Computed values

HSE06 + SOC gives P substituting for Ge in the film of an amorphous Ti<sub>0.33</sub>(Si,Ge)0.67 contact on Si<sub>0.5</sub>Ge<sub>0.5</sub> (site 7, 4 Ti and 2 Ge neighbors, sample 1) an E<sub>seg</sub> (bulk → site) of -1.56 eV and an n-SBH change of -0.059 eV.